Simulation summary

SiI2CH2CHCH2 adsorbed on Si-terminated MnP-type RhSi(011) (axes b < a < c) by rev-vdW-DF2 (remark: some starts fell apart, so it may be short-lived) -> largest Si-I bond length inside the adsorbate 2.72 Å
SiI3OC(CH3)(CHC(CH3)(O))/NiSi(111) (Ni/Si termination) by rev-vdW-DF2 (remark: a lower, chelated state may have been missed) -> largest Si-I bond length inside the adsorbate 2.54 Å
SiI2CH2CHCH2 adsorbed at the Ni-terminated (100) face of δ-Ni2Si, with axes b < a < c by rev-vdW-DF2 -> largest Si-I bond length inside the adsorbate 2.85 Å
SiI3OC(CH3)(CHC(CH3)(O)) on CoSi2(111) terminated by silicon by rev-vdW-DF2 (remark: a lower, chelated state may have been missed) -> largest Si-I bond length inside the adsorbate 2.47 Å